First-principles data

[PET-OMat-S (machine-learned potential)] Hg4SiGe3Te4 (P3m1), -2.25% biaxial strain in the (0001) plane, other dimensions held (remark: without LO-TO splitting): highest optical phonon frequency at Γ = 223 cm^-1